With DFT (r2SCAN), we obtain for CuSb₃Ti₅ (space group #193) an equilibrium crystal shape (ECS) elongation of 1.12, a flatness of the equilibrium crystal habit of 1, a relative area of the most exposed facet family in the Wulff construction of 56 %, a weighted surface energy γ̄ (Wulff shape) of 1.334 J/m^2, a nanoparticle formation energy (size 5 nm) of -0.360 eV per atom and a sphericity of the equilibrium crystal shape of 0.93.
With BEEF-vdW, on RPBE's structures, we obtain for the Mg₂Zr(001) surface (space group #12) an O adsorption energy (BEEF-vdW) of -2.35 eV.
With r2SCAN+rVV10, we obtain for beta-Mn-type Al₂CMo₃ a shear modulus of elasticity of 93 GPa and a Young's modulus of 247 GPa.
With the study of a defect (r2SCAN+rVV10, against HSE06's band edges), we obtain for an arsenic interstitial defect in Bi₄Se₇Si (space group #164) an E_form (mid-gap Fermi level, growth conditions favoring the defect) of 0.16 eV and an interstitial E_f at E_F = E_g/2 (elemental chemical potential) of 0.07 eV.
Calculations on AsHfV (space group #62) with DFT (r2SCAN) (remark: the magnetic order is undecided) yield a site magnetic moment (max.) of 0.70 μB, a saturation magnetic polarisation J_s of 0.00 T, an abs((N_↑ − N_↓)/(N_↑ + N_↓)) at E_F of 0.00 % and an energy gain of the FM state over the most stable alternative spin configuration of -2 meV per magnetic atom.
Calculations on AgAl₅ (space group #164) with DFT (r2SCAN) yield a transport spin polarisation P_t (negative for minority spin) of 0.00 %, an ω_p,min over all directions of 7.66 eV, a max. eigenvalue of the ω_p tensor of 9.08 eV, a resistivity–mean free path product of 8.0 10⁻¹⁶ Ω m², a ρλ along the best axis of 7.4 10⁻¹⁶ Ω m² and a resistivity × electron MFP, worst axis of 9.8 10⁻¹⁶ Ω m².
Calculations on iridium substituting for germanium in ordered Ge₀.₁₈₇₅Si₀.₈₁₂₅ (space group #1) with r2SCAN, against HSE06's band edges yield a donor ionization energy of 0.51 eV, an acceptor level position above E_v of 0.92 eV and a depth of the deepest CTL from the closest band edge of 0.51 eV.
Calculations on Al₄BaSe₇ (space group #31) with DFT (r2SCAN) yield a compression modulus of 27 GPa.